Computed values

crystal & case & theory & remark & mean tilt of the tails from the surface normal [degrees] \\
\hline
clean Cu(100) & ordered monolayer of the amine C18H39N (R-NH2 → RNH2*, R = octadecyl), packing density 4.51 molecules/nm², 2 per supercell & rev-vdW-DF2 & this kind of calculation missed its lab check; such tilts were far too large & 38 \\